FeIn3O6 [Pc] / r2SCAN / magnetic moment: 0.00 μB/atom
Mg4CBr4 [I4/mmm], pressure: 1.5 GPa / r2SCAN / electron effective mass: 0.18 m_e
Hf3Zr2N5 [R-3m] / PET-OMat-S (machine-learned potential) / shear modulus (Hill average): 133.4 GPa / Young's modulus (Hill average): 339.0 GPa / elastic constant C11: 415.3 GPa / elastic constant C12: 148.5 GPa / elastic constant C13: 175.6 GPa / elastic constant C33: 382.5 GPa
Ba2BiSbS6 [C2/m] / WC (remark: doubtful) / density of states within about 0.2 eV of the Fermi level: 0.166 states/eV per atom
LiScN2I2 [P21/c] / LDA (remark: doubtful: it includes the strain energy of another functional's geometry) / formation energy: -1.03 eV/atom
MgSiN2 [P3m1] / LDA / volume: 10.7 Å³/atom
BaSrHfTiO6 [Cm], +2% uniaxial strain along [001], other dimensions held / r2SCAN / uniaxial stress, positive in tension: 6.260 GPa
Ba2SnO4 [Pnma] / PBE / hole mass (harmonic mean over directions): 1.339 m_e